Computed values

Compound  Space group  Case  Theory  Result
CaIrCuZn  R3m, no. 160  -  LDA  average DOS within approximately ±0.2 eV of the Fermi level 0.431 states/eV per atom; mean Fermi speed 5.162 10⁵ m/s
CaNi₂Al  R3̄m, no. 166  -  PBEsol  θ_D from the mean sound velocity 365.7 K
HfZrPtS6  Cm  -  rVV10  calculated electronic band gap 0.99 eV
CuSnAs2  I-42d  -  HSE06  average volume per atom 24.0 Å³ per atom
Ag2VPO6  C2/m  -  HSE06  calculated electronic band gap 3.26 eV
RbInS₂  R3̄m, no. 166  -  PBEsol  harmonic mean of the directional hole effective masses 0.661 mₑ; Voigt–Reuss–Hill shear modulus 23.83 GPa; Hill Young's modulus E_H 61.28 GPa; elastic stiffness coefficient c11 80.12 GPa; elastic stiffness coefficient c12 36.29 GPa
MgAgCu2  P4/mmm  on the lattice of MgRhCu2  r2SCAN  average DOS within approximately ±0.2 eV of the Fermi level 0.280 states/eV per atom; mean Fermi speed 10.52 10⁵ m/s; direction-averaged Drude plasma frequency 8.969 eV; intraband plasma frequency ω_p (E ∥ ab) 9.000 eV; ħω_p,c 8.908 eV; ρ × λ (directional average) 7.464 10⁻¹⁶ Ω m²
MnTiF₆  Fm3̄m, no. 225  -2% uniaxial strain parallel to [111]  r2SCAN  average volume per atom 15.5 Å³ per atom